DFT results

MgScAuCu in F-43m / r²SCAN / calculated bandgap: 0.0 eV